DFT results

| Formula | Space group | System | Theory | Remark | Result |
|---|---|---|---|---|---|
| ordered GaP₀.₄As₀.₂Sb₀.₄ | I-4m2 | cell parameters taken from In₅P₂AsSb₂ | DFT (PBEsol) | without LO-TO splitting | top zone-centre optical mode 267 cm-1 |
| ordered Ga₀.₅Al₀.₅N | P3m1 | at 3 gigapascals | GLLB-SC | - | hole conductivity effective mass (directional harmonic mean) 0.959 m0 |